We ran DFT-r2SCAN on samarium palladium oxide (Sm₂PdO₄) in Cmce (remark: 4f levels left out) and found that its computed direct band gap is 0.56 eV.